formula & space group & system & theory & result \\
\hline
orthorhombic TaRuPtPd & Pmmm, No. 47 & neutral ruthenium-on-tantalum antisite, 32-atom simulation cell, with respect to the elemental phases & PBEsol & defect formation energy 3.47 eV \\
MgSbSe2Br & C2/m & - & TASK & directionally averaged hole effective mass (harmonic mean) 1.716 m_e \\